Calculated properties

formula, space group, system, method, result, expt.
(100) epsilon-SnAg3 surface, -, 11.9 Å slab, PBE+D3, density of states within about 0.2 eV of the Fermi level 0.281 states/eV per atom, -
wurtzite aluminium arsenide, -, -, PBE0, theoretical widest gap near the Fermi level 3.336 eV; theoretical gap between filled and empty levels 3.336 eV, "AlAs (cubic, F-43m): band gap 2.16 eV (indirect)"
fluorite-type lutetium dihydride, -, "N dopant on a H site, 1-in-16 replacement", r²SCAN, lattice constant a 5.052 Å; mean distance from the doped site to its 4 nearest neighbours 2.163 Å; change in volume per atom 2.973 %, -
Ta2NbCN2, Amm2, -, DFT-LDA, density of states within about 0.2 eV of the Fermi level 0.235 states/eV per atom, -